| formula | symmetry | case | theory | remark | E_vac − E_CBM [eV] |
|---|---|---|---|---|---|
| Ba3Sc2O6 | I4/mmm | (101) surface, 8.1 Å film | r2SCAN+rVV10 | - | 1.2 |
| Ge5Si2C(11-20) slab | P3m1, #156 | 7.5-Å-thick slab | GGA-PBE | - | 4.3 |
| marcasite-type osmium diphosphide(010) slab | - | 14.7-Å-thick slab | LAK | - | 4.8 |
| In2SeS | R3m, #160 | freestanding sheet, 3 monolayers | HSE06@PBE | doubtful | 4.9 |